## amorphous ternary oxide containing indium and zinc in a mole ratio of 1 to 3, O atom (neighbours Zn at 1.92 Å (which has 4 O), Zn at 1.94 Å (4 O), Zn at 1.96 Å (4 O), Zn at 2.25 Å (5 O)), defect-free, quenched sample 5, rearranged to a lower form, 1 eV broadening, energy scale calibrated to ZnO's measured peak
r2SCAN with a full core hole results
remark: such values missed their lab check; a learned potential made the glass
onset energy of the oxygen K-edge NEXAFS spectrum at the 0.25 Mb level: 531.90 eV
center of gravity of the O K-edge absorption from 528 to 548 eV: 538.73 eV
energy position of peak 1 of 2 in the O K-edge X-ray absorption near-edge structure: 534.6 eV
photon energy of O K-edge absorption peak 2 of 2: 541.9 eV

## InGaZnO4 in the amorphous state, O atom (neighbours Ga at 1.85 Å (which has 4 O), Ga at 1.98 Å (5 O), In at 2.25 Å (5 O); 2.39 Å from the defect) at an O vacancy (charge +2; the missing O was bonded to 2 Ga and 1 Zn; nearest metals Zn at 2.1 Å, Ga at 2.4 Å, Zn at 2.9 Å, Ga at 2.9 Å and In at 3.1 Å), 1 eV broadening, energy scale calibrated to ZnO's measured peak
r2SCAN with a full core hole results
remark: such values missed their lab check; a learned potential made the glass
onset energy of the oxygen K-edge NEXAFS spectrum at the 0.25 Mb level: 531.95 eV
center of gravity of the O K-edge absorption from 528 to 548 eV: 538.26 eV
energy position of peak 1 of 3 in the O K-edge X-ray absorption near-edge structure: 533.5 eV
photon energy of O K-edge absorption peak 2 of 3: 538.0 eV
O K-edge XANES peak position (peak 3 of 3): 542.8 eV

## amorphous ternary oxide containing indium and gallium in a mole ratio of 2 to 1, O atom (neighbours Ga at 1.92 Å (which has 4 O), Ga at 1.93 Å (6 O), In at 2.23 Å (4 O), In at 2.62 Å (7 O); 2.34 Å from the defect) at an O vacancy (charge 0; the missing O was bonded to 2 In and 1 Ga; nearest metals In at 1.5 Å, In at 1.8 Å, Ga at 1.9 Å, Ga at 3.5 Å and In at 3.6 Å), 1 eV broadening, energy scale calibrated to ZnO's measured peak
r2SCAN with a full core hole results
remark: such values missed their lab check; a learned potential made the glass
onset energy of the oxygen K-edge NEXAFS spectrum at the 0.25 Mb level: 531.82 eV
center of gravity of the O K-edge absorption from 528 to 548 eV: 538.66 eV
energy position of peak 1 of 3 in the O K-edge X-ray absorption near-edge structure: 534.1 eV
photon energy of O K-edge absorption peak 2 of 3: 538.8 eV
O K-edge XANES peak position (peak 3 of 3): 544.6 eV

## amorphous In-Ga-Zn oxide (In:Ga:Zn = 1:1:2), O atom (neighbours Ga at 1.96 Å (which has 5 O), Zn at 2.00 Å (4 O), In at 2.06 Å (4 O)), defect-free, quenched sample 8, 1 eV broadening, energy scale calibrated to ZnO's measured peak
r2SCAN with half a core hole results
remark: such values missed their lab check; a learned potential made the glass
onset energy of the oxygen K-edge NEXAFS spectrum at the 0.25 Mb level: 530.66 eV
center of gravity of the O K-edge absorption from 528 to 548 eV: 538.69 eV
energy position of peak 1 of 3 in the O K-edge X-ray absorption near-edge structure: 534.3 eV
photon energy of O K-edge absorption peak 2 of 3: 539.5 eV
O K-edge XANES peak position (peak 3 of 3): 546.4 eV

## amorphous ternary oxide containing indium and gallium in a mole ratio of 1 to 1, O atom (neighbours Ga at 2.09 Å (which has 5 O), In at 2.13 Å (5 O), In at 2.25 Å (5 O), In at 2.51 Å (6 O)), defect-free, quenched sample 8, 1 eV broadening, energy scale calibrated to ZnO's measured peak
r2SCAN with a full core hole results
remark: such values missed their lab check; a learned potential made the glass
onset energy of the oxygen K-edge NEXAFS spectrum at the 0.25 Mb level: 531.28 eV
center of gravity of the O K-edge absorption from 528 to 548 eV: 538.08 eV
energy position of peak 1 of 3 in the O K-edge X-ray absorption near-edge structure: 533.9 eV
photon energy of O K-edge absorption peak 2 of 3: 535.7 eV
O K-edge XANES peak position (peak 3 of 3): 537.5 eV

## amorphous In-Zn oxide (In:Zn = 1:1), O atom (neighbours Zn at 1.99 Å (which has 4 O), In at 2.10 Å (6 O), In at 2.23 Å (6 O), In at 2.28 Å (5 O)), defect-free, quenched sample 5, 1 eV broadening, energy scale calibrated to ZnO's measured peak
r2SCAN with a full core hole results
remark: such values missed their lab check; a learned potential made the glass
onset energy of the oxygen K-edge NEXAFS spectrum at the 0.25 Mb level: 531.84 eV
center of gravity of the O K-edge absorption from 528 to 548 eV: 538.19 eV
energy position of peak 1 of 2 in the O K-edge X-ray absorption near-edge structure: 534.0 eV
photon energy of O K-edge absorption peak 2 of 2: 537.6 eV

## amorphous ternary oxide containing gallium and zinc in a mole ratio of 2 to 1, O atom (neighbours Ga at 1.90 Å (which has 4 O), Ga at 1.91 Å (4 O), Ga at 1.93 Å (4 O); 2.78 Å from the defect) at an O vacancy (charge 0; the missing O was bonded to 2 Ga and 1 Zn; nearest metals Ga at 1.7 Å, Zn at 1.7 Å, Ga at 2.4 Å, Ga at 3.2 Å and Ga at 3.5 Å), 1 eV broadening, energy scale calibrated to ZnO's measured peak
LAK with a full core hole on r2SCAN geometries results
remark: such values missed their lab check; a learned potential made the glass
onset energy of the oxygen K-edge NEXAFS spectrum at the 0.25 Mb level: 532.82 eV
center of gravity of the O K-edge absorption from 528 to 548 eV: 538.40 eV
energy of the absorption maximum in the single-peaked O K-edge spectrum: 534.3 eV

## amorphous indium gallium zinc oxide with an atomic ratio of In:Ga:Zn = 2:1:3, mean spectrum of 8 random O atoms, defect-free, quenched sample 6, 1 eV broadening, energy scale calibrated to ZnO's measured peak
r2SCAN with half a core hole results
remark: such values missed their lab check; a learned potential made the glass
onset energy of the oxygen K-edge NEXAFS spectrum at the 0.25 Mb level: 531.63 eV
center of gravity of the O K-edge absorption from 528 to 548 eV: 538.61 eV
energy position of peak 1 of 2 in the O K-edge X-ray absorption near-edge structure: 535.9 eV
photon energy of O K-edge absorption peak 2 of 2: 538.3 eV

## amorphous indium gallium zinc oxide with an atomic ratio of In:Ga:Zn = 3:1:2, O atom (neighbours Zn at 1.93 Å (which has 5 O), In at 2.12 Å (5 O), In at 2.14 Å (6 O), In at 2.36 Å (6 O)), defect-free, quenched sample 7, 1 eV broadening, energy scale calibrated to ZnO's measured peak
LAK with a full core hole on r2SCAN geometries results
remark: such values missed their lab check; a learned potential made the glass
onset energy of the oxygen K-edge NEXAFS spectrum at the 0.25 Mb level: 531.68 eV
center of gravity of the O K-edge absorption from 528 to 548 eV: 538.59 eV
energy position of peak 1 of 3 in the O K-edge X-ray absorption near-edge structure: 533.0 eV
photon energy of O K-edge absorption peak 2 of 3: 534.9 eV
O K-edge XANES peak position (peak 3 of 3): 539.5 eV

## amorphous ternary oxide containing gallium and zinc in a mole ratio of 1 to 1, O atom (neighbours Zn at 1.89 Å (which has 4 O), Zn at 1.91 Å (4 O), Zn at 2.01 Å (4 O), Zn at 2.03 Å (4 O)), defect-free, quenched sample 3, 1 eV broadening, energy scale calibrated to ZnO's measured peak
r2SCAN with a full core hole results
remark: such values missed their lab check; a learned potential made the glass
onset energy of the oxygen K-edge NEXAFS spectrum at the 0.25 Mb level: 532.08 eV
center of gravity of the O K-edge absorption from 528 to 548 eV: 538.69 eV
energy position of peak 1 of 2 in the O K-edge X-ray absorption near-edge structure: 534.2 eV
photon energy of O K-edge absorption peak 2 of 2: 536.7 eV

## amorphous In-Ga-Zn oxide (In:Ga:Zn = 1:4:1), O atom (neighbours Zn at 1.91 Å (which has 4 O), In at 2.11 Å (5 O), In at 2.19 Å (6 O)), defect-free, quenched sample 4, 1 eV broadening, energy scale calibrated to ZnO's measured peak
r2SCAN with a full core hole results
remark: such values missed their lab check; a learned potential made the glass
onset energy of the oxygen K-edge NEXAFS spectrum at the 0.25 Mb level: 531.38 eV
center of gravity of the O K-edge absorption from 528 to 548 eV: 538.14 eV
energy position of peak 1 of 4 in the O K-edge X-ray absorption near-edge structure: 533.2 eV
photon energy of O K-edge absorption peak 2 of 4: 536.7 eV
O K-edge XANES peak position (peak 3 of 4): 539.8 eV
E_peak (O K-edge XAS, peak 4 of 4): 544.0 eV

## amorphous ternary oxide containing indium and zinc in a mole ratio of 2 to 1, O atom (neighbours Zn at 2.04 Å (which has 4 O), In at 2.17 Å (5 O), In at 2.18 Å (5 O), In at 2.50 Å (5 O); 2.21 Å from the defect) at an O vacancy (charge +2; the missing O was bonded to 3 In and 1 Zn; nearest metals Zn at 2.1 Å, In at 2.4 Å, In at 2.5 Å, In at 3.0 Å and Zn at 3.7 Å), 1 eV broadening, energy scale calibrated to ZnO's measured peak
LAK with a full core hole on r2SCAN geometries results
remark: such values missed their lab check; a learned potential made the glass; includes a lasting rearrangement of the glass
onset energy of the oxygen K-edge NEXAFS spectrum at the 0.25 Mb level: 530.91 eV
center of gravity of the O K-edge absorption from 528 to 548 eV: 537.93 eV
energy position of peak 1 of 3 in the O K-edge X-ray absorption near-edge structure: 532.1 eV
photon energy of O K-edge absorption peak 2 of 3: 534.9 eV
O K-edge XANES peak position (peak 3 of 3): 538.5 eV

## amorphous ternary oxide containing gallium and zinc in a mole ratio of 1 to 2, O atom (neighbours Zn at 1.95 Å (which has 4 O), Zn at 1.98 Å (4 O), Zn at 2.01 Å (4 O), Zn at 2.02 Å (3 O); 3.26 Å from the defect) at an O vacancy (charge 0; the missing O was bonded to 4 Zn; nearest metals Zn at 1.5 Å, Zn at 1.6 Å, Zn at 1.9 Å, Zn at 2.2 Å and Zn at 3.1 Å), 1 eV broadening, energy scale calibrated to ZnO's measured peak
r2SCAN with a full core hole results
remark: such values missed their lab check; a learned potential made the glass
onset energy of the oxygen K-edge NEXAFS spectrum at the 0.25 Mb level: 531.90 eV
center of gravity of the O K-edge absorption from 528 to 548 eV: 538.43 eV
energy position of peak 1 of 2 in the O K-edge X-ray absorption near-edge structure: 535.0 eV
photon energy of O K-edge absorption peak 2 of 2: 542.7 eV

## amorphous ternary oxide containing indium and gallium in a mole ratio of 1 to 5, O atom (neighbours Ga at 1.82 Å (which has 4 O), Ga at 1.97 Å (5 O), In at 2.19 Å (5 O)), defect-free, quenched sample 4, 1 eV broadening, energy scale calibrated to ZnO's measured peak
r2SCAN with a full core hole results
remark: such values missed their lab check; a learned potential made the glass
onset energy of the oxygen K-edge NEXAFS spectrum at the 0.25 Mb level: 531.97 eV
center of gravity of the O K-edge absorption from 528 to 548 eV: 538.35 eV
energy position of peak 1 of 4 in the O K-edge X-ray absorption near-edge structure: 533.1 eV
photon energy of O K-edge absorption peak 2 of 4: 535.4 eV
O K-edge XANES peak position (peak 3 of 4): 539.7 eV
E_peak (O K-edge XAS, peak 4 of 4): 544.0 eV

## amorphous In-Ga-Zn oxide (In:Ga:Zn = 3:2:1), O atom (neighbours Zn at 2.08 Å (which has 4 O), In at 2.15 Å (6 O), In at 2.18 Å (6 O), In at 2.23 Å (6 O); 2.7 Å from the defect) at an O vacancy (charge +2; the missing O was bonded to 1 Ga and 3 Zn; nearest metals Zn at 2.4 Å, Zn at 2.5 Å, Zn at 2.6 Å, Ga at 2.7 Å and In at 3.1 Å), 1 eV broadening, energy scale calibrated to ZnO's measured peak
LAK with a full core hole on r2SCAN geometries results
remark: such values missed their lab check; a learned potential made the glass
onset energy of the oxygen K-edge NEXAFS spectrum at the 0.25 Mb level: 531.47 eV
center of gravity of the O K-edge absorption from 528 to 548 eV: 538.11 eV
energy position of peak 1 of 3 in the O K-edge X-ray absorption near-edge structure: 532.9 eV
photon energy of O K-edge absorption peak 2 of 3: 537.4 eV
O K-edge XANES peak position (peak 3 of 3): 540.4 eV

## amorphous indium gallium zinc oxide with an atomic ratio of In:Ga:Zn = 1:3:2, O atom (neighbours Ga at 1.86 Å (which has 4 O), Zn at 1.95 Å (4 O), Zn at 1.97 Å (4 O), In at 2.32 Å (6 O)), defect-free, quenched sample 7, 1 eV broadening, energy scale calibrated to ZnO's measured peak
LAK with a full core hole on r2SCAN geometries results
remark: such values missed their lab check; a learned potential made the glass
onset energy of the oxygen K-edge NEXAFS spectrum at the 0.25 Mb level: 532.84 eV
center of gravity of the O K-edge absorption from 528 to 548 eV: 538.62 eV
energy position of peak 1 of 3 in the O K-edge X-ray absorption near-edge structure: 535.1 eV
photon energy of O K-edge absorption peak 2 of 3: 538.1 eV
O K-edge XANES peak position (peak 3 of 3): 544.1 eV